Simulation summary

Calculations on gaseous MgCpCl (name: chloro(cyclopentadienyl)magnesium) with G0W0@ωB97X-D3(BJ)//ωB97X-D3(BJ) yield an ionization energy of occupied level 1, counted from the highest, degenerate levels grouped of 9.4 eV.

Calculations on a Ga atom (bonded to 4 O; 3.43 Å from the defect) at interstitial H (charge -1; as a hydroxyl; nearest metals Ga at 2.3 Å, Zn at 2.6 Å, Ga at 2.6 Å, In at 2.8 Å and Zn at 2.9 Å) in amorphous In-Ga-Zn oxide (In:Ga:Zn = 1:4:1) with LAK on r²SCAN geometries (remark: such values missed their lab check; a learned potential made the glass; metals trap two of the electrons, and in HSE06 such forms are almost never as stable as charge +1; includes a lasting rearrangement of the glass) yield a NQCC C_Q for Ga-71 of -13.0 MHz.

Calculations on interstitial Ir in borosilicate glass at 4 B : 15 Si (charge 0, mean over cells' lowest sites) with r2SCAN meta-GGA (remark: this method missed its lab check; the glass is a bond-switching model) yield a shortest interatomic distance from Ir of 1.88 angstrom.

Calculations on the carbon-oxygen complex with each atom occupying its own nickel vacancy in an off-centre position in NiAl (No. 221) (CsCl type structure, 108-site supercell) with r2SCAN meta-GGA (remark: not checked against measurements; the lone C has another site of nearly the same energy; may include binding to the vacancies beside the guests; the two sharing one site, which wasn't tried, may be lower; only an order of magnitude, with no vibrational entropy) yield a log10 of the equilibrium association constant K = [XY]/([X][Y]) in dilute solution at 100 °C (pair and free-solute concentrations per host atom) of 18.0 and a log10 of the equilibrium association constant K = [XY]/([X][Y]) in dilute solution at 400 °C (pair and free-solute concentrations per host atom) of 9.8.

Calculations on an O atom (bonded to 2 In and 2 Zn; 3.26 Å from the defect) at an O vacancy (charge +2; the missing O was bonded to 4 In; nearest metals In at 1.7 Å, In at 2.5 Å, In at 2.7 Å, In at 2.7 Å and Zn at 3.5 Å) in indium zinc oxide (amorphous, 1 In per 1 Zn) with r2SCAN meta-GGA (remark: such values missed their lab check; a learned potential made the glass; the structure isn't a minimum in HSE06) yield a C_Q (e²qQ/h) of ¹⁷O of 2.35 MHz and a η_Q of 0.53.

Calculations on a substitutional Cu impurity at the B site in BN (#216) (charge -1, spin 1/2, about Cs symmetry, nucleus: Cu with 4 N at 1.81 to 1.82 Å, part of the defect and with the most spin) with HSE06 hybrid DFT (remark: transition-metal guests' couplings missed their lab check; much of the isotropic part may be the PAW potential's error; the orbital term is left out, and may be large) yield an isotropic ⁶³Cu HFCC of -191 MHz.

Calculations on Pt(cyclo[CH2CH2CHCHCH2CHCHCH])(CH3)2 on Pt(111) with r²SCAN+rVV10//rev-vdW-DF2 (remark: the same calculation in rev-vdW-DF2 missed its lab check; an adsorbate's ring lies on the surface, and has nearly left its metal) yield a formation energy, ΔE_form, using solid Pt, CH4 gas and H2 gas as references of 8.31 eV.

Calculations on a surface Ta atom (bonded to H and 5 N; 0.6 Å below the adsorbate-free surface's top heavy atom; one of 3 alike) beside intact adsorbed SiH3(NiPr2) on structurally distorted (100)-oriented cubic TaN with a bare surface (coverage 0.65 per nm²) with RPBE ΔSCF on r²SCAN+rVV10 geometries (remark: its lab check passed, but had no case like this; the thin slab distorts; the surface is metastable, as it has a lower form; the slab is probably too thin, so it may be 0.4 eV off; its calibration, in a metal, may not carry over; at best metastable, as a reacted form is lower) yield a BE(Ta 4f7/2) relative to the Fermi edge with single-line experimental calibration of 23.62 eV.

With B2GP-PLYP-D3(BJ)//ωB97X-D3(BJ), we obtain for the gas-phase ion-pair formation e⁻ + AsCl2(SMe) → AsCl2⁻ + SMe⁺ (rearranged) + e⁻ (remark: not checked against measurements; a ground state's spin is unsure) a thermochemical threshold E_th(0 K) of 8.68 eV.

Calculations on site-exchange disorder in YAl (No. 63) (long-range order parameter 0.75, where 1 is ordered and 0 random) with DFT (PBEsol) (remark: even the perfect host changes shape in PBEsol, so it may not keep this structure; the lattice partly rebuilt itself on relaxing; a cell changed shape, which a film might not allow) yield a density of 4.05 g cm⁻³ and a ΔV/V_0 vs. the defect-free crystal with equal site count (uncertainty ≥ 0.5 percentage points) of -3.7 %.

Calculations on the ligand transfer O* + MoF6 → O-MoF5* + F*, which hands F to a top Y atom (originally bonded to 5 O) on clean bixbyite Y2O3(111) (1.94 nm² cell) with transition-state theory on r²SCAN+rVV10 (remark: not checked against measurements; a higher saddle may lie on the way; the barrier may be largely the molecule's release from another site) yield a lg(k/s⁻¹) at 150 °C, reactant already adsorbed of 5.6, a lg(k/s⁻¹) at 250 °C, reactant already adsorbed of 7.0 and a lg(k/s⁻¹) at 350 °C, reactant already adsorbed of 8.0.

With r²SCAN+rVV10, we obtain for the reaction Si-N-H* + Si2Cl6 → Si-N-Si(SiCl3)Cl2* + HCl (next cycle's ligand exchange; following N-H* + SiCl4 → N-SiCl3* + HCl and then N-SiCl3* + NH3 → N-SiCl2(NH2)* + HCl and then N-SiCl2(NH2)* + NH3 → N-SiCl(NH2)2* + HCl and then N-SiCl(NH2)2* + NH3 → N-Si(NH2)3* + HCl; the grafted Si is bonded to one NH of the surface; SiCl3 = trichlorosilyl) on β-Si3N4(0001) (NH2: 6.0/nm², NH: 6.0/nm²) (1.50 nm² cell) (remark: not checked against measurements) a reactant adsorption energy (negative if bound) of -1.03 eV, an energy of the separated products relative to the separated reactants of -0.34 eV, a reaction energy from separated reactants to separated products at the most favorable site found of -0.42 eV, a ΔE (separated reactants → adsorbed products, before desorption) of -0.76 eV and an energy required to desorb the gaseous product of 0.43 eV.